First-principles data

DFT-LDA run on InPS4 (space group I-4), +0.5% uniaxial strain along [001] finished: ΔE vs. the undeformed cell = 0.025 meV/atom, σ_uniaxial (tensile > 0) = 0.080 GPa
DFT (PBEsol) run on Al2CO (space group P-4m2) (remark: without LO-TO splitting) finished: ω_max(Γ) = 803 cm⁻¹
DFT (PBEsol) run on Ga3AlP2Sb2 (space group Cmm2) (remark: without LO-TO splitting) finished: ω_max(Γ) = 388 cm⁻¹
r2SCAN+rVV10 run on LiInGe2O6 (space group R3) finished: hole effective mass mh* harmonically averaged over directions = 2.088 m_0